[HSE06] Zr substituting for Pt at the PtSi(110)/Si0.5Ge0.5(111) interface, sheet concentration of 1.25×10¹⁴ atoms/cm² (remark: another sort of site lies lower; the Fermi level reaches a band edge; an idealized interface; the same calculation in r2SCAN failed its lab check): ΦBn = 0.88 eV, Schottky barrier height for holes = 0.04 eV